Computed values

Crystal  Symmetry  Functional  Result
Rb₃I₂Br  P-3m1  r²SCAN+rVV10  magnitude of C_Q(Br) 12.9 MHz; maximum bromine nuclear quadrupole resonance (NQR) frequency 6.46 MHz
Nb₂Rh₉Cu  P4/mmm  r2SCAN meta-GGA  magnitude of C_Q(Cu) 4.06 MHz; maximum copper nuclear quadrupole resonance (NQR) frequency 2.03 MHz
Co₂AlGe  P4/mmm  r2SCAN meta-GGA  magnitude of C_Q(Al) 3.40 MHz; maximum aluminum nuclear quadrupole resonance (NQR) frequency 1.02 MHz; zz component of the Ge electric-field-gradient tensor in its principal axis system -2.73 ×10²¹ V/m²; quadrupole asymmetry parameter for germanium 0.00; magnitude of C_Q(Ge) 12.9 MHz; maximum germanium nuclear quadrupole resonance (NQR) frequency 2.15 MHz
CaMgAl₃  I-4m2  r2SCAN meta-GGA  magnitude of C_Q(Mg) 4.25 MHz; maximum magnesium nuclear quadrupole resonance (NQR) frequency 1.28 MHz
C₁₃H₁₀I₂N₂O  C2/c  r²SCAN+rVV10  magnitude of C_Q(N) 4.39 MHz; maximum nitrogen nuclear quadrupole resonance (NQR) frequency 3.61 MHz; zz component of the I electric-field-gradient tensor in its principal axis system 107 ×10²¹ V/m²; quadrupole asymmetry parameter for iodine 0.11; magnitude of C_Q(I) 1775 MHz; maximum iodine nuclear quadrupole resonance (NQR) frequency 531 MHz
ThZnGe₂  I4/mmm  r2SCAN meta-GGA  magnitude of C_Q(Zn) 6.03 MHz; maximum zinc nuclear quadrupole resonance (NQR) frequency 1.81 MHz
RbK₂BiI₆  R3  r²SCAN+rVV10  magnitude of C_Q(Bi) 6.30 MHz; maximum bismuth nuclear quadrupole resonance (NQR) frequency 1.05 MHz
Ga₂CrSbO₈  Cmmm  r²SCAN+U  magnitude of C_Q(Cr) 12.6 MHz; maximum chromium nuclear quadrupole resonance (NQR) frequency 6.28 MHz; zz component of the Sb electric-field-gradient tensor in its principal axis system 10.3 ×10²¹ V/m²; quadrupole asymmetry parameter for antimony 0.94; magnitude of C_Q(Sb) 135 MHz; maximum antimony nuclear quadrupole resonance (NQR) frequency 36.1 MHz
CsSr2TaO5  Immm  r2SCAN meta-GGA  magnitude of C_Q(Sr) 37.7 MHz; maximum strontium nuclear quadrupole resonance (NQR) frequency 6.27 MHz; zz component of the Ta electric-field-gradient tensor in its principal axis system -23.8 ×10²¹ V/m²; quadrupole asymmetry parameter for tantalum 0.86; magnitude of C_Q(Ta) 1826 MHz; maximum tantalum nuclear quadrupole resonance (NQR) frequency 360 MHz
ScZrTi2As2  I4mm  r2SCAN meta-GGA  magnitude of C_Q(Zr) 25.6 MHz; maximum zirconium nuclear quadrupole resonance (NQR) frequency 7.68 MHz; zz component of the Ti electric-field-gradient tensor in its principal axis system -2.35 ×10²¹ V/m²; quadrupole asymmetry parameter for titanium 0.66; magnitude of C_Q(Ti) 14.0 MHz; maximum titanium nuclear quadrupole resonance (NQR) frequency 2.86 MHz
Cs₂SnSb₂S₆  P-3  r²SCAN+rVV10  magnitude of C_Q(S) 21.3 MHz; maximum sulfur nuclear quadrupole resonance (NQR) frequency 11.8 MHz
Y₂CuScTe₅  Cmc2₁  r²SCAN+rVV10  magnitude of C_Q(Sc) 7.35 MHz; maximum scandium nuclear quadrupole resonance (NQR) frequency 1.56 MHz
Sc₂ZrRu₅Si₂  P4/mbm  r2SCAN meta-GGA  magnitude of C_Q(Zr) 9.61 MHz; maximum zirconium nuclear quadrupole resonance (NQR) frequency 2.88 MHz; zz component of the Si electric-field-gradient tensor in its principal axis system 0.54 ×10²¹ V/m²; quadrupole asymmetry parameter for silicon 0.45
CsNaBi  P-1  r²SCAN+rVV10  magnitude of C_Q(Na) 3.17 MHz; maximum sodium nuclear quadrupole resonance (NQR) frequency 1.62 MHz; zz component of the Bi electric-field-gradient tensor in its principal axis system 105 ×10²¹ V/m²; quadrupole asymmetry parameter for bismuth 0.14; magnitude of C_Q(Bi) 1075 MHz; maximum bismuth nuclear quadrupole resonance (NQR) frequency 179 MHz
Tl₂CaInBr₅  Cmc2₁  r²SCAN+rVV10  magnitude of C_Q(In) 95.2 MHz; maximum indium nuclear quadrupole resonance (NQR) frequency 15.6 MHz
Ba₂LaF₈  I4/mmm  r2SCAN meta-GGA  magnitude of C_Q(La) 23.8 MHz; maximum lanthanum nuclear quadrupole resonance (NQR) frequency 5.04 MHz
Rb₄NaNp₃O₁₂  I4/mmm  r²SCAN+U  magnitude of C_Q(Na) 0.203 MHz; maximum sodium nuclear quadrupole resonance (NQR) frequency 0.102 MHz
Cs4Rb2BiSb  P-6m2  r²SCAN+rVV10  magnitude of C_Q(Sb) 6.85 MHz; maximum antimony nuclear quadrupole resonance (NQR) frequency 2.06 MHz
CaMnRuAs₂  I-4m2  r2SCAN meta-GGA  magnitude of C_Q(Mn) 25.3 MHz; maximum manganese nuclear quadrupole resonance (NQR) frequency 7.18 MHz; zz component of the Ru electric-field-gradient tensor in its principal axis system 3.72 ×10²¹ V/m²; quadrupole asymmetry parameter for ruthenium 0.01; magnitude of C_Q(Ru) 41.4 MHz; maximum ruthenium nuclear quadrupole resonance (NQR) frequency 12.4 MHz
C₇H₁₁ClN₂O₂S  P-1  r²SCAN+rVV10  magnitude of C_Q(Cl) 7.42 MHz; maximum chlorine nuclear quadrupole resonance (NQR) frequency 3.72 MHz
SrGa₂PaI₈  P2/m  r²SCAN+rVV10  magnitude of C_Q(Ga) 13.2 MHz; maximum gallium nuclear quadrupole resonance (NQR) frequency 6.68 MHz
TiV2Fe  Immm  r2SCAN meta-GGA  magnitude of C_Q(V) 2.04 MHz; maximum vanadium nuclear quadrupole resonance (NQR) frequency 0.435 MHz; zz component of the Fe electric-field-gradient tensor in its principal axis system 2.40 ×10²¹ V/m²; quadrupole asymmetry parameter for iron 0.91
Nb₂CuSn  P4/mmm  r2SCAN meta-GGA  magnitude of C_Q(Cu) 26.4 MHz; maximum copper nuclear quadrupole resonance (NQR) frequency 13.2 MHz; zz component of the Sn electric-field-gradient tensor in its principal axis system -13.0 ×10²¹ V/m²; quadrupole asymmetry parameter for tin 0.00
NbVSe₄  P2/m  r²SCAN+rVV10  magnitude of C_Q(V) 6.27 MHz; maximum vanadium nuclear quadrupole resonance (NQR) frequency 1.34 MHz